DFT results

We ran SevenNet-l3i5 (machine-learned potential) on orthorhombic PdSn$_4$ in Ccce (-1% uniaxial strain along [001]) and found that its energy relative to the unstrained cell is 0.264 meV/atom and its uniaxial stress, positive in tension is -0.344 GPa. We ran PBE on orthorhombic HfO$_2$ in Pbca (+2.4% biaxial strain in the (001) plane, other dimensions held) (remark: doubtful) and found that its energy relative to the unstrained cell is 20.11 meV/atom. We ran PBE on TiO2 in Pnma (-1% biaxial strain in the (010) plane) and found that its energy relative to the unstrained cell is 0.991 meV/atom and its mean in-plane stress, positive in tension is -0.561 GPa. When cubic LaGdB$_{12}$ in Fm$\bar{3}$m (-1% uniaxial strain along [110]) is calculated with MACE-MPA-0 (machine-learned potential), the energy relative to the unstrained cell is 0.607 meV/atom and the uniaxial stress, positive in tension is -1.903 GPa.